According to HSE06, the carbon self-interstitial in 3C-SiC (F-43m, cubic) (3C polytype, charge 0, spin 1, about D2d symmetry, nucleus: Si with 4 C at 1.85 to 1.89 Å, 4.37 Å from the atom with the most spin, mean of 8 alike) (remark: the isotropic part lacks core polarization) has an isotropic ²⁹Si hyperfine parameter A_iso of -7.48 MHz and a b(²⁹Si) (A∥ = a + 2b) of -0.75 MHz.

According to HSE06, Te on Si's site next to a vacancy of Si in diamond cubic Si (Fd-3m) (charge +1, spin 1/2, about Cs symmetry, nucleus: Si with 4 Si at 2.35 to 2.36 Å, 5.9 Å from the atom with the most spin) (remark: the isotropic part lacks core polarization) has an isotropic ²⁹Si hyperfine parameter A_iso of -10.3 MHz and a b(²⁹Si) (A∥ = a + 2b) of -1.87 MHz.

According to PBEsol on HSE06 geometries, a titanium substitutional on silicon in sinoite (Si₂N₂O) (charge -1, spin 1/2, about C1 symmetry, nucleus: Si with 1 O at 1.64 Å and 3 N at 1.67 to 1.75 Å, 2.99 Å from the atom with the most spin) (remark: the isotropic part lacks core polarization) has an isotropic ²⁹Si hyperfine parameter A_iso of -28.9 MHz and a b(²⁹Si) (A∥ = a + 2b) of -1.07 MHz.

At the r2SCAN on HSE06 geometries level, the oxygen vacancy next to the oxygen vacancy in α-quartz SiO₂ (charge -1, spin 1/2, about C2 symmetry, nucleus: Si with 2 O at 1.68 Å and 2 Si at 2.53 Å, with the most spin) (remark: the isotropic part lacks core polarization) shows an isotropic ²⁹Si hyperfine parameter A_iso of -587 MHz and a b(²⁹Si) (A∥ = a + 2b) of -31.5 MHz.

At the r2SCAN on HSE06 geometries level, an antimony substitutional on nitrogen in beta-Si₃N₄ (charge -3, spin 1/2, on the N site with 3 Si at a mean 1.74 Å, about C1 symmetry, nucleus: Si with 2 N at 1.78 to 1.79 Å, 1 Sb at 2.39 Å and 1 Si at 2.40 Å, 2.39 Å from the atom with the most spin) (remark: this charge is never the stable one; the isotropic part lacks core polarization) shows an isotropic ²⁹Si hyperfine parameter A_iso of -105 MHz and a b(²⁹Si) (A∥ = a + 2b) of -7.50 MHz.